Q: What does r2SCAN+rVV10 give for C3H9AlCl3P [P21/m]?
A: The avg. Bader charge (Al) is 2.40 e, the avg. Bader charge (C) is -0.72 e, the avg. Bader charge (P) is 1.53 e, the avg. Bader charge (H) is 0.08 e and the avg. Bader charge (Cl) is -0.83 e.

Q: What does DFT-r2SCAN give for Ca2GaZn5 [Cmcm, #63]?
A: The number of 3d electrons per zinc atom in filled states is 10, the normalized first moment of the occupied Zn 3d projected density of states about E_F is -7.44 eV, the number of 4s electrons per gallium atom in filled states is 1.7, the normalized first moment of the occupied Ga 4s projected density of states about E_F is -6.17 eV, the number of 4p electrons per gallium atom in filled states is 3.4 and the normalized first moment of the occupied Ga 4p projected density of states about E_F is -1.86 eV.

Q: What does DFT-r2SCAN give for CeF6Tl2 [Immm, #71]?
A: The average volume of thallium atoms by Bader partitioning is 29.2 Å^3, the average volume of cerium atoms by Bader partitioning is 15.1 Å^3 and the average volume of fluorine atoms by Bader partitioning is 15.0 Å^3.

Task: estimate the DFT-r2SCAN result for LaPd2Pt [P4/mmm, #123].
Answer: density of states at the Fermi energy including spin-orbit interaction 0.31 per eV per atom

Q: What does DFT-r2SCAN give for BaEr2O10Si3 [P2_1/m, #11]?
A: The E(VB) − E(VB−1) is 0.00 eV.

Task: estimate the DFT-r2SCAN result for Ba4O9Pd3 [P1, #1].
Answer: formation energy per atom -1.89 eV/atom

Q: What does DFT-r2SCAN give for BaPPd [P2_13, #198]?
A: The elastic modulus c11 is 95.3 GPa, the elastic modulus c12 is 61.5 GPa and the elastic modulus c44 is 35.3 GPa.

Task: estimate the DFT-r2SCAN result for Au2IrMg5 [Pbam, #55].
Answer: number of 5d electrons per iridium atom in filled states 8.8, normalized first moment of the occupied Ir 5d projected density of states about E_F -2.29 eV, number of 5d electrons per gold atom in filled states 9.8 and normalized first moment of the occupied Au 5d projected density of states about E_F -5.28 eV

When O2Zr (monoclinic, P21/c) is measured, the cohesive energy is 7.562 eV per atom (0 K) and the density is 5.65 g/cm³.
Q: What does DFT-r2SCAN give for O2Zr [P4/nbm, #125]?
A: The ΔE_hull is 36 meV per atom, the E_coh is 7.50 eV/atom and the theoretical density is 6.10 g/cc.

Q: What does r2SCAN+rVV10 give for KCaTbBr6 [P-31c]?
A: The size of the Ca NMR quadrupolar coupling C_Q is 0.168 MHz, the position of the highest-frequency peak in the calcium NQR spectrum is 0.036 MHz, the V_zz at the Br nucleus is -7.69 ×10²¹ V/m², the electric field gradient asymmetry η at the bromine nucleus is 0.66, the size of the Br NMR quadrupolar coupling C_Q is 57.4 MHz and the position of the highest-frequency peak in the bromine NQR spectrum is 30.7 MHz.

Q: What does r2SCAN+U give for Tutton's salt Cs2Ni(SO4)2·6H2O?
A: The cell volume per atom is 11.5 Å3/atom.

Task: estimate the DFT-r2SCAN result for InPt4Sr [F-43m, #216].
Answer: interband part of Im ε(ω) at a photon energy of 0.5 eV 45, interband part of Im ε(ω) at a photon energy of 0.75 eV 75, interband part of Im ε(ω) at a photon energy of 1 eV 30, interband part of Im ε(ω) at a photon energy of 1.25 eV 23, interband part of Im ε(ω) at a photon energy of 1.5 eV 26 and interband part of Im ε(ω) at a photon energy of 2 eV 30

Task: estimate the DFT-HSE06 result for CoO8P2Sb [P-1, #2].
Answer: calculated lowest direct bandgap 3.08 eV and calculated energy gap including spin-orbit interaction 3.03 eV

Q: What does DFT-r2SCAN give for K3N11P6 [P4_132, #213]?
A: The dE_g/dP is 91.8 meV/GPa, the calculated bandgap volume deformation potential α_V is -5.89 eV, the calculated logarithmic volume derivative of the minimum direct bandgap is -5.89 eV and the B is 64.1 GPa.

Q: What does DFT-r2SCAN give for AlCsF6Mg [Imma, #74]?
A: The formation energy per atom is -3.76 eV/atom.

Q: What does DFT-r2SCAN give for Ag5Ba2Zn4 [C2/m, #12]?
A: The Fermi-level density of states is 0.39 per eV per atom.